First-principles data

O/Hf(1 ML)/Nb/Hf(0001) system | BEEF-vdW (VASP, free layers: 2, k points: 12, layers: 4) (remark: may be unconverged) | change in work function at a coverage of 1/4 monolayer -0.06 eV
atomic oxygen on the Pd(111) surface | the mean of r2SCAN and BEEF-vdW (remark: may be unconverged) | change in work function at a coverage of 1/4 monolayer 0.55 eV